{"compound": "molybdenite (MoS2)", "space_group": "P63/mmc", "system": "Te on the S site", "method": "r²SCAN+rVV10", "Bader charge on Te for defect charge state q = 0 [e]": -0.05}